Ga2MgS2Se2 (#5) by PBE0@PBE => computed bandgap energy 4.0 eV